We ran DFT (r2SCAN) on half-Heusler PtSbSc and found that its energy of the cheapest swap of two unlike atoms is 4.89 eV.
We ran r2SCAN+rVV10 on Ag3NbTe4 (space group P-43m) and found that its energy of the cheapest swap of two unlike atoms is 2.41 eV.
We ran r2SCAN+rVV10 on AgTe2Y (space group P-42_1m) and found that its energy of the cheapest swap of two unlike atoms is 1.01 eV.
When Ag3NbS4 (space group P-43m) is calculated with DFT (r2SCAN), the energy of the cheapest swap of two unlike atoms is 3.07 eV.
We ran r2SCAN+rVV10 on BaCu2Te2 (space group I4/mmm) and found that its energy of the cheapest swap of two unlike atoms is 1.94 eV.
We ran DFT (r2SCAN) on Co2SiV (space group Fm-3m) and found that its energy of the cheapest swap of two unlike atoms is 0.84 eV.
When As2Mn3Sc3Si (space group P-62m) is calculated with DFT (r2SCAN), the energy of the cheapest swap of two unlike atoms is 0.89 eV.
We ran r2SCAN+rVV10 on KNbTe2 (space group P6_3/mmc) and found that its energy of the cheapest swap of two unlike atoms is 4.10 eV.
We ran r2SCAN+rVV10 on Ba2ZnBi2 (space group Ibam) and found that its energy of the cheapest swap of two unlike atoms is 3.43 eV.
When Au3TaTe4 (space group P-43m) is calculated with r2SCAN+rVV10, the energy of the cheapest swap of two unlike atoms is 2.42 eV.
We ran DFT (r2SCAN) on full-Heusler Co2SnZr and found that its energy of the cheapest swap of two unlike atoms is 2.88 eV.